According to DFT-HSE06, SrMg2AsP (Cmmm) (1 + 1 superlattice) has a formation energy of -0.96 eV per atom.